DFT results

Formula & System & Method & Remark & ¹⁷O C_Q [MHz] & η$_{Q}$ \\
\hline
amorphous InGaZnO4 of low density (5.53 g/cm³) & O atom (bonded to 1 Ga and 2 Zn; 3.65 Å from the defect) at an O vacancy holding one H (charge +1; as H on metal; the missing O was bonded to 1 In and 2 Ga; nearest metals Ga at 1.8 Å, Ga at 1.8 Å, In at 2.2 Å, Zn at 3.4 Å and In at 3.4 Å) & DFT-r2SCAN & such values missed their lab check; a learned potential made the glass & 4.58 & 0.65 \\